formula  symmetry  method  result
monoclinic Ag2TiTe3O12  C2/m, #12  DFT (r2SCAN)  distance between the nearest tellurium and oxygen atoms 1.88 Å; distance between the nearest titanium and oxygen atoms 1.93 Å; distance between the nearest silver and oxygen atoms 2.50 Å
monoclinic Li4ScSbO6  C2, #5  DFT (r2SCAN)  distance between the nearest antimony and oxygen atoms 1.99 Å; distance between the nearest scandium and oxygen atoms 2.09 Å; distance between the nearest lithium and oxygen atoms 2.10 Å
Fr2AgInCl6  Fm-3m  r²SCAN+rVV10  distance between the nearest indium and chlorine atoms 2.53 Å; distance between the nearest silver and chlorine atoms 2.71 Å; distance between the nearest francium and chlorine atoms 3.71 Å
CaBi3Ru4O14  C2  DFT (r2SCAN)  distance between the nearest ruthenium and oxygen atoms 1.96 Å; distance between the nearest calcium and oxygen atoms 2.19 Å; distance between the nearest bismuth and oxygen atoms 2.23 Å
tetragonal TiPd5Sb  P4/mmm, #123  DFT (r2SCAN)  distance between the nearest palladium and antimony atoms 2.70 Å; NN Pd–Pd separation 2.74 Å; distance between the nearest titanium and palladium atoms 2.74 Å
Y3Co2Sn7  Cmmm  DFT (r2SCAN)  distance between the nearest cobalt and tin atoms 2.43 Å; distance between the nearest yttrium and tin atoms 3.19 Å
monoclinic Ti8CN2  C2/m, #12  DFT (r2SCAN)  distance between the nearest titanium and nitrogen atoms 2.01 Å; distance between the nearest titanium and carbon atoms 2.06 Å
rhombohedral Nb7Co6  R-3m, #166  DFT (r2SCAN)  NN Co–Co separation 2.42 Å; distance between the nearest niobium and cobalt atoms 2.53 Å; NN Nb–Nb separation 2.59 Å